{"compound": "InAl3As4", "space_group": "P-43m", "system": "C on As's site, an ordered alloy", "method": "HSE06", "remark": "not checked against measurements", "highest stable charge state [e]": 0.00, "lowest thermodynamically stable charge state [e]": -1}
{"compound": "MgZn7Se8", "space_group": "F-43m", "system": "Sc on Mg's site, an ordered alloy", "method": "DD-RSH-CAM", "remark": "a further charge may be stable; this method missed its lab check", "highest stable charge state [e]": 1, "lowest thermodynamically stable charge state [e]": 0.00}